First-principles data

LAK + Boltzmann transport with a constant relaxation time run on B2 ScRh, after r2SCAN structural relaxation (remark: the same calculation in r2SCAN missed its lab check on Hall coefficients for a constant mean free path) finished: ordinary RH at 295 K (low-field limit, negative if electron-like) = 4.50 ×10⁻¹⁰ m³/C
HSE06 + Boltzmann transport with a constant relaxation time run on MgAl2 (I41/amd), r2SCAN structure (remark: the same calculation in r2SCAN missed its lab check on Hall coefficients for a constant mean free path) finished: ordinary low-field Hall coefficient RH for B ∥ a at 295 K (negative for electrons) = -0.016 ×10⁻¹⁰ m³/C, ordinary Hall resistivity per unit field ρH/B at 295 K for weak B along c (negative for electron-like conduction) = -0.105 ×10⁻¹⁰ m³/C, ordinary RH at 295 K (low-field limit, directional average, negative if electron-like) = -0.046 ×10⁻¹⁰ m³/C
r2SCAN + Boltzmann transport with electron-phonon scattering run on rock-salt YS (Fm-3m) (remark: this method missed its lab check on Hall coefficients for a constant mean free path) finished: ordinary RH at 295 K (low-field limit, negative if electron-like) = -2.40 ×10⁻¹⁰ m³/C, 295 K carrier Hall mobility (phonon scattering only) = 10 cm2/V·s
r2SCAN + Boltzmann transport with electron-phonon scattering run on Heusler Au2ZrIn (Fm-3m) (remark: this method missed its lab check on Hall coefficients for a constant mean free path) finished: ordinary RH at 295 K (low-field limit, negative if electron-like) = -4.68 ×10⁻¹⁰ m³/C, 295 K carrier Hall mobility (phonon scattering only) = 19 cm2/V·s
HSE06 + Boltzmann transport with a constant mean free path run on yttrium rhodium silicide YRh3Si2 (P6/mmm), after r2SCAN structural relaxation (remark: the same calculation in r2SCAN missed its lab check; so anisotropic that a polycrystal's value can lie far from the mean) finished: ordinary low-field Hall coefficient RH for B ∥ a at 295 K (negative for electrons) = 1.17 ×10⁻¹⁰ m³/C, ordinary Hall resistivity per unit field ρH/B at 295 K for weak B along c (negative for electron-like conduction) = -13.7 ×10⁻¹⁰ m³/C, ordinary RH at 295 K (low-field limit, directional average, negative if electron-like) = -3.79 ×10⁻¹⁰ m³/C
PBEsol + Boltzmann transport with a constant relaxation time run on lithium platinum hydride Li2PtH2 (Immm), r2SCAN-relaxed structure, a < b < c (remark: the same calculation in r2SCAN missed its lab check on Hall coefficients for a constant mean free path; the mean Hall coefficient's sign depends on the scattering that is assumed; so anisotropic that a polycrystal's value can lie far from the mean; numerically unsure, as it hardly conducts in one direction) finished: ordinary low-field Hall coefficient RH for B ∥ a at 295 K (negative for electrons) = -1.45 ×10⁻¹⁰ m³/C, weak-field ordinary Hall coefficient at 295 K with the magnetic field along the b axis = 6.98 ×10⁻¹⁰ m³/C, ordinary Hall resistivity per unit field ρH/B at 295 K for weak B along c (negative for electron-like conduction) = -0.590 ×10⁻¹⁰ m³/C, ordinary RH at 295 K (low-field limit, directional average, negative if electron-like) = 1.65 ×10⁻¹⁰ m³/C
PBEsol + Boltzmann transport with a constant relaxation time run on MnP-type RhSb, structure optimized with r2SCAN, axes chosen so that c > a > b (remark: the same calculation in r2SCAN missed its lab check on Hall coefficients for a constant mean free path; the mean Hall coefficient's sign depends on the scattering that is assumed) finished: ordinary low-field Hall coefficient RH for B ∥ a at 295 K (negative for electrons) = 2.87 ×10⁻¹⁰ m³/C, weak-field ordinary Hall coefficient at 295 K with the magnetic field along the b axis = -4.24 ×10⁻¹⁰ m³/C, ordinary Hall resistivity per unit field ρH/B at 295 K for weak B along c (negative for electron-like conduction) = 8.34 ×10⁻¹⁰ m³/C, ordinary RH at 295 K (low-field limit, directional average, negative if electron-like) = 2.33 ×10⁻¹⁰ m³/C
HSE06 + Boltzmann transport with a constant relaxation time run on intermetallic ScAu2In (Fm-3m), after r2SCAN structural relaxation (remark: the same calculation in r2SCAN missed its lab check on Hall coefficients for a constant mean free path; the mean Hall coefficient's sign depends on the scattering that is assumed) finished: ordinary RH at 295 K (low-field limit, negative if electron-like) = -0.108 ×10⁻¹⁰ m³/C
LAK + Boltzmann transport with a constant relaxation time run on L12 MgAg3 (Pm-3m), r2SCAN structure (remark: the same calculation in r2SCAN missed its lab check on Hall coefficients for a constant mean free path) finished: ordinary RH at 295 K (low-field limit, negative if electron-like) = -0.545 ×10⁻¹⁰ m³/C
r2SCAN + spin-orbit coupling + Boltzmann transport with a constant mean free path run on 1T'-TaTe2, r2SCAN-relaxed structure, b < c < a (remark: the same calculation in r2SCAN missed its lab check; without dispersion, so weakly bound layers or chains may lie too far apart; so anisotropic that a polycrystal's value can lie far from the mean) finished: ordinary RH at 295 K (low-field limit, directional average, negative if electron-like) = 0.205 ×10⁻¹⁰ m³/C
r2SCAN + spin-orbit coupling + Boltzmann transport with a constant relaxation time run on intermetallic LaSn (Cmcm), r2SCAN-relaxed structure, c < a < b (remark: the same calculation in r2SCAN missed its lab check on Hall coefficients for a constant mean free path; so anisotropic that a polycrystal's value can lie far from the mean) finished: ordinary low-field Hall coefficient RH for B ∥ a at 295 K (negative for electrons) = 1.36 ×10⁻¹⁰ m³/C, weak-field ordinary Hall coefficient at 295 K with the magnetic field along the b axis = 11.7 ×10⁻¹⁰ m³/C, ordinary Hall resistivity per unit field ρH/B at 295 K for weak B along c (negative for electron-like conduction) = 5.19 ×10⁻¹⁰ m³/C, ordinary RH at 295 K (low-field limit, directional average, negative if electron-like) = 6.09 ×10⁻¹⁰ m³/C
HSE06 + Boltzmann transport with a constant relaxation time run on silver bismuth oxide Ag2BiO3 (Pnna), r2SCAN-relaxed structure, a < b < c (remark: the same calculation in r2SCAN missed its lab check on Hall coefficients for a constant mean free path; its Fermi surface is small, so slight doping could change this greatly; so anisotropic that a polycrystal's value can lie far from the mean) finished: ordinary low-field Hall coefficient RH for B ∥ a at 295 K (negative for electrons) = -604 ×10⁻¹⁰ m³/C, weak-field ordinary Hall coefficient at 295 K with the magnetic field along the b axis = -359 ×10⁻¹⁰ m³/C, ordinary Hall resistivity per unit field ρH/B at 295 K for weak B along c (negative for electron-like conduction) = 278 ×10⁻¹⁰ m³/C, ordinary RH at 295 K (low-field limit, directional average, negative if electron-like) = -228 ×10⁻¹⁰ m³/C
LAK + Boltzmann transport with a constant mean free path run on Td-NbIrTe4 (Pmn2_1), r2SCAN-relaxed structure, a < b < c (remark: the same calculation in r2SCAN missed its lab check; without dispersion, so weakly bound layers or chains may lie too far apart; its Fermi surface is small, so slight doping could change this greatly; so anisotropic that a polycrystal's value can lie far from the mean) finished: ordinary low-field Hall coefficient RH for B ∥ a at 295 K (negative for electrons) = 375 ×10⁻¹⁰ m³/C, weak-field ordinary Hall coefficient at 295 K with the magnetic field along the b axis = 134 ×10⁻¹⁰ m³/C, ordinary Hall resistivity per unit field ρH/B at 295 K for weak B along c (negative for electron-like conduction) = -302 ×10⁻¹⁰ m³/C, ordinary RH at 295 K (low-field limit, directional average, negative if electron-like) = 68.7 ×10⁻¹⁰ m³/C
r2SCAN + spin-orbit coupling + Boltzmann transport with a constant mean free path run on intermetallic LaIrIn5 (P4/mmm), after r2SCAN structural relaxation (remark: the same calculation in r2SCAN missed its lab check) finished: ordinary low-field Hall coefficient RH for B ∥ a at 295 K (negative for electrons) = 1.59 ×10⁻¹⁰ m³/C, ordinary Hall resistivity per unit field ρH/B at 295 K for weak B along c (negative for electron-like conduction) = -5.43 ×10⁻¹⁰ m³/C, ordinary RH at 295 K (low-field limit, directional average, negative if electron-like) = -0.750 ×10⁻¹⁰ m³/C
r2SCAN + Boltzmann transport with a constant relaxation time run on lanthanum rhodium silicide LaRhSi3 (I4mm), after r2SCAN structural relaxation (remark: this method missed its lab check on Hall coefficients for a constant mean free path) finished: ordinary low-field Hall coefficient RH for B ∥ a at 295 K (negative for electrons) = 1.28 ×10⁻¹⁰ m³/C, ordinary Hall resistivity per unit field ρH/B at 295 K for weak B along c (negative for electron-like conduction) = 4.24 ×10⁻¹⁰ m³/C, ordinary RH at 295 K (low-field limit, directional average, negative if electron-like) = 2.27 ×10⁻¹⁰ m³/C
LAK + Boltzmann transport with a constant mean free path run on intermetallic HfPdGa (P-62c), after r2SCAN structural relaxation (remark: the same calculation in r2SCAN missed its lab check; so anisotropic that a polycrystal's value can lie far from the mean) finished: ordinary low-field Hall coefficient RH for B ∥ a at 295 K (negative for electrons) = -1.51 ×10⁻¹⁰ m³/C, ordinary Hall resistivity per unit field ρH/B at 295 K for weak B along c (negative for electron-like conduction) = -16.5 ×10⁻¹⁰ m³/C, ordinary RH at 295 K (low-field limit, directional average, negative if electron-like) = -6.50 ×10⁻¹⁰ m³/C
HSE06 + Boltzmann transport with a constant mean free path run on Ni3Pb2S2 (R-3m), r2SCAN structure (remark: the same calculation in r2SCAN missed its lab check) finished: ordinary low-field Hall coefficient RH for B ∥ a at 295 K (negative for electrons) = -1.18 ×10⁻¹⁰ m³/C, ordinary Hall resistivity per unit field ρH/B at 295 K for weak B along c (negative for electron-like conduction) = -4.93 ×10⁻¹⁰ m³/C, ordinary RH at 295 K (low-field limit, directional average, negative if electron-like) = -2.43 ×10⁻¹⁰ m³/C
r2SCAN + Boltzmann transport with a constant relaxation time run on nickel tantalum sulfide Ni2Ta9S6 (P-62m), after r2SCAN structural relaxation (remark: this method missed its lab check on Hall coefficients for a constant mean free path; so anisotropic that a polycrystal's value can lie far from the mean) finished: ordinary low-field Hall coefficient RH for B ∥ a at 295 K (negative for electrons) = -3.58 ×10⁻¹⁰ m³/C, ordinary Hall resistivity per unit field ρH/B at 295 K for weak B along c (negative for electron-like conduction) = -41.5 ×10⁻¹⁰ m³/C, ordinary RH at 295 K (low-field limit, directional average, negative if electron-like) = -16.2 ×10⁻¹⁰ m³/C
r2SCAN + spin-orbit coupling + Boltzmann transport with a constant mean free path run on 6R-CaGe2 (R-3m), after r2SCAN structural relaxation (remark: the same calculation in r2SCAN missed its lab check; the mean Hall coefficient's sign depends on the scattering that is assumed) finished: ordinary low-field Hall coefficient RH for B ∥ a at 295 K (negative for electrons) = -58.0 ×10⁻¹⁰ m³/C, ordinary Hall resistivity per unit field ρH/B at 295 K for weak B along c (negative for electron-like conduction) = -60.7 ×10⁻¹⁰ m³/C, ordinary RH at 295 K (low-field limit, directional average, negative if electron-like) = -58.9 ×10⁻¹⁰ m³/C
HSE06 + Boltzmann transport with a constant mean free path run on rhodium boride Rh5B4 (P6_3/mmc), after r2SCAN structural relaxation (remark: the same calculation in r2SCAN missed its lab check; a component's sign depends on the scattering that is assumed) finished: ordinary low-field Hall coefficient RH for B ∥ a at 295 K (negative for electrons) = 3.33 ×10⁻¹⁰ m³/C, ordinary Hall resistivity per unit field ρH/B at 295 K for weak B along c (negative for electron-like conduction) = 1.03 ×10⁻¹⁰ m³/C, ordinary RH at 295 K (low-field limit, directional average, negative if electron-like) = 2.56 ×10⁻¹⁰ m³/C
HSE06 + Boltzmann transport with a constant mean free path run on ReBe2 (P63/mmc), r2SCAN structure (remark: the same calculation in r2SCAN missed its lab check) finished: ordinary low-field Hall coefficient RH for B ∥ a at 295 K (negative for electrons) = 0.344 ×10⁻¹⁰ m³/C, ordinary Hall resistivity per unit field ρH/B at 295 K for weak B along c (negative for electron-like conduction) = -2.55 ×10⁻¹⁰ m³/C, ordinary RH at 295 K (low-field limit, directional average, negative if electron-like) = -0.622 ×10⁻¹⁰ m³/C
r2SCAN + Boltzmann transport with a constant mean free path run on SrHgSn (P63mc), r2SCAN structure (remark: this method missed its lab check; its Fermi surface is small, so slight doping could change this greatly) finished: ordinary low-field Hall coefficient RH for B ∥ a at 295 K (negative for electrons) = -43.9 ×10⁻¹⁰ m³/C, ordinary Hall resistivity per unit field ρH/B at 295 K for weak B along c (negative for electron-like conduction) = -147 ×10⁻¹⁰ m³/C, ordinary RH at 295 K (low-field limit, directional average, negative if electron-like) = -78.1 ×10⁻¹⁰ m³/C
PBEsol + Boltzmann transport with a constant mean free path run on Zr2Ir (I4/mcm), r2SCAN structure (remark: the same calculation in r2SCAN missed its lab check; the lattice has imaginary phonons at 295 K in one or more functionals; the mean Hall coefficient's sign depends on the scattering that is assumed) finished: ordinary low-field Hall coefficient RH for B ∥ a at 295 K (negative for electrons) = -0.415 ×10⁻¹⁰ m³/C, ordinary Hall resistivity per unit field ρH/B at 295 K for weak B along c (negative for electron-like conduction) = -2.00 ×10⁻¹⁰ m³/C, ordinary RH at 295 K (low-field limit, directional average, negative if electron-like) = -0.945 ×10⁻¹⁰ m³/C
r2SCAN + spin-orbit coupling + Boltzmann transport with a constant mean free path run on intermetallic ScAu4 (I4/m), after r2SCAN structural relaxation (remark: the same calculation in r2SCAN missed its lab check; a component's sign depends on the scattering that is assumed) finished: ordinary low-field Hall coefficient RH for B ∥ a at 295 K (negative for electrons) = 4.17 ×10⁻¹⁰ m³/C, ordinary Hall resistivity per unit field ρH/B at 295 K for weak B along c (negative for electron-like conduction) = 0.589 ×10⁻¹⁰ m³/C, ordinary RH at 295 K (low-field limit, directional average, negative if electron-like) = 2.98 ×10⁻¹⁰ m³/C